DFT results

BH2Br···AlH2Br product complex formed by gas-phase ligand exchange between BHBr2 and AlH3, in the singlet electronic state | PBE0-D3(BJ)//ωB97X-D3(BJ) (remark: not checked against measurements) | H_rel (298 K, separated reactants as zero) -238.3 kJ mol⁻¹
reaction AlH(acac)* → Al(acac)* + H* on Al/Cu-terminated η2-CuAl(001) (axes b < c < a), acac: acetylacetonate | harmonic transition-state theory on r2SCAN+rVV10//rev-vdW-DF2 (remark: the same calculation in rev-vdW-DF2 missed its lab check on barriers) | log10 k_fwd (s⁻¹) at 200 °C 1.2 | log10 k_fwd (s⁻¹) at 300 °C 3.3 | log10 k_fwd (s⁻¹) at 400 °C 4.8 | log10(k_rev/s⁻¹) at 300 °C, per site at unit coverages 9.5
elementary step *SiClI → *SiI + *Cl on the Si/Ti-terminated (131) facet of TiSi2 (C54 structure, a < b < c) | optB88-vdW//rev-vdW-DF2 (remark: the same calculation in rev-vdW-DF2 missed its lab check; no saddle was found on the path) | peak energy of the proposed reaction pathway with respect to the adsorbed reactant 0.00 eV
wurtzite GaN (space group P63mc), Fe on Ga's site next to a vacancy of N, net spin 5 μB at charge +1 and 4 μB at charge 0 | DD-r2SCAN + one-dimensional multiphonon theory with HSE06 coupling (remark: from an extrapolated curve; other routes probably dominate; such values missed their lab check badly, and real capture can be far faster) | electron capture cross section by direct multiphonon emission at 300 K for the defect in charge state +1 1.5e-21 cm²
wurtzite AlN (space group P63mc), Mo on Al's site, net spin 3 μB at charge 0 and 4 μB at charge -1, in a metastable form at charge 0 | r2SCAN + one-dimensional multiphonon theory with HSE06 coupling (remark: the carrier changes its orbital on the way; such values missed their lab check badly, and real capture can be far faster) | electron capture cross section by direct multiphonon emission at 300 K for the defect in charge state 0 9.3e-16 cm²
Si3H8 adsorbed on Si-terminated NbSi2(10-12) precovered with 7.8 CH3 per nm², 1.53 nm² cell | r2SCAN+rVV10//rev-vdW-DF2 (remark: the same calculation in rev-vdW-DF2 missed its lab check on clean surfaces; the surface itself rearranges; it may split as it lands; an adsorbed state may be short-lived; may include a further rebuilding of the surface; it binds differently on the clean surface) | change in adsorption energy relative to the clean surface (positive = weaker binding) 1.18 eV
amorphous ternary oxide containing indium and zinc in a mole ratio of 1 to 3, O atom (neighbours Zn at 2.00 Å (which has 4 O), Zn at 2.00 Å (4 O), Zn at 2.09 Å (4 O), In at 2.16 Å (5 O); 3.21 Å from the defect) at an O vacancy (charge 0; the missing O was bonded to 2 In and 2 Zn; nearest metals In at 1.5 Å, In at 2.0 Å, Zn at 2.5 Å, Zn at 2.9 Å and Zn at 3.0 Å) | r2SCAN with a full core hole (remark: such values missed their lab check; a learned potential made the glass; includes a lasting rearrangement of the glass) | ΔE_onset (O K-edge XAS, relative to the same atom without the defect) 0.34 eV | shift in the center of gravity of the O K-edge absorption relative to the same atom without the defect 0.01 eV
zinc-blende GaAs (space group F-43m, cubic), O-Si pair (O_As–Si_As), charge -1, spin 1/2, about C1 symmetry, nucleus: Ga with 4 As at 2.45 to 2.46 Å, 4.05 Å from the atom with the most spin, the higher in isotropic coupling's size of 2 such | r2SCAN on HSE06 geometries (remark: this charge is never the stable one) | Voronoi atomic spin population ρ 0.027 electrons
bare Ir(111) surface, C atom (in C11H10Co2O5; bonded to 2 C and 2 Co) of the adsorbed product of the step CCTBA → CO* + C11H10Co2O5* (CCTBA dissociates at its Co-C bond), surface concentration Γ = 0.98 nm⁻² | RPBE ΔSCF on r2SCAN+rVV10 geometries (remark: its lab check passed, but had no case like this; the product may have lower forms) | C 1s binding energy (referenced to the Fermi level, calibrated to one measured line) 283.55 eV
inward diffusion of F at the Si-terminated NiSi2(111) surface, the most weakly bound atom of an adsorbed layer of 9.8 F atoms/nm² (5 per cell), with the others left on the surface, from its most stable site up to 2.58 Å deep to that 2.58 to 5.16 Å deep | r2SCAN+rVV10 on rescaled rev-vdW-DF2 geometries (remark: not checked against measurements; a whole plane shifted sideways, so it may depend on the slab's size; not the effective barrier, as the route passes a lower minimum that would trap the atom) | ETS − EIS without zero-point energy 1.97 eV
amorphous ternary oxide containing gallium and zinc in a mole ratio of 2 to 1, O atom (bonded to 3 Ga; to 2 Ga and 1 Zn without the defect; 2.86 Å from the defect) at an O vacancy (charge 0; the missing O was bonded to 3 Ga; nearest metals Ga at 1.4 Å, Ga at 1.9 Å, Ga at 2.7 Å, Zn at 3.2 Å and Ga at 3.5 Å) | LAK on r2SCAN geometries (remark: such values missed their lab check; a learned potential made the glass) | electric quadrupole coupling constant C_Q of the O-17 nucleus 4.88 MHz
H-passivated InN(0001) (2×2) surface with N adatoms, reaction Zn(C2H5)2(g) + H* → ZnC2H5* + C2H6(g) (exchange with a surface group; the molecule's C atom bonds to the surface group's H atom, and the rest of the molecule stays on the surface) at a surface N adatom, A = 1.30 nm² per surface cell | rev-vdW-DF2//r2SCAN+rVV10 (remark: not checked against measurements) | reactant adsorption energy (negative if bound) -0.63 eV | E(separated products) − E(separated reactants) -0.90 eV | reaction energy from separated reactants to adsorbed products, before desorption -1.16 eV | product desorption energy 0.26 eV
Ta (space group Im-3m, cubic), kink in the [001]-oriented step on the (110) surface, using the kinked (10 5 -1) surface without reconstruction, kink separation 8.2 Å, terraces of width 7.0 Å | LDA on rescaled PBEsol geometries (remark: the same calculation in r2SCAN+rVV10 missed its lab check) | kink energy 267 meV | estimated mean kink–kink distance for noninteracting thermal kinks at T = 25 °C 5400 nm | estimated mean kink–kink distance for noninteracting thermal kinks at T = 200 °C 120 nm | estimated mean kink–kink distance for noninteracting thermal kinks at T = 400 °C 17 nm
N2H4* → NH2NH* + H* on Ru(0001) precovered with 5.9 C2H5/nm², periodic surface cell of 1.02 square nanometres | harmonic transition-state theory on rev-vdW-DF2 (remark: this method missed its lab check on clean surfaces' barriers) | log10 k_fwd (s⁻¹) at 200 °C 9.4 | log10 k_fwd (s⁻¹) at 300 °C 10.1 | log10 k_fwd (s⁻¹) at 400 °C 10.6 | log10(k_rev/s⁻¹) at 300 °C, per site at unit coverages 1.3
α-cristobalite SiO2(101) slab terminated by 2.4 OSiMe3 per nm² and 2.4 OH per nm², one impact of a neutral 25 eV Ar atom, incident along the normal, aimed at a point 0.1 Å from the highest Si atom, on a line that passes 0.87 Å from H 2.2 Å above the top and 1.28 Å from C 1.2 Å above the top, slab at 0 K, at the moment of the greatest force on the projectile | DFT-r2SCAN (remark: not checked against measurements; one trajectory, not a mean) | potential energy referenced to the undisturbed surface and a distant projectile 13.30 eV
bare RuAl(110), ordered monolayer of the phosphonic acid C4H11O3P (R-PO(OH)2 → RPO3H* + ½ H2, R = butyl), 3.99 molecules per nm², 1 per cell | BEEF-vdW on rev-vdW-DF2 geometries (remark: not checked against measurements; r2SCAN+rVV10's magnetism here may be an artefact) | grafting energy per molecule from the vapour onto the ungrafted surface (favourable when negative) -1.70 eV | φ (uncoated substrate) 4.90 eV